{"compound": "polar-face SiO2/4H-SiC structure with one C atom near the interface replaced by O", "system": "SiO2 on C-face 4H-SiC(000-1), interface 2, 3.6 Å deep in the 4H-SiC, site with 4 Si neighbours", "method": "hybrid DFT (HSE06)", "remark": "one site in one model; a metastable level; this method missed its lab check", "+2/+1 trap level above the valence band edge of 4H-SiC [eV]": 1.60, "EC − ε(+2/+1) of 4H-SiC [eV]": 1.54, "Et − Ev (+2/+1), a-SiO2 [eV]": 4.00, "E_CBM(a-SiO2) − ε(+2/+1) [eV]": 3.47, "+1/0 trap level above the valence band edge of 4H-SiC [eV]": 1.35, "EC − ε(+1/0) of 4H-SiC [eV]": 1.78}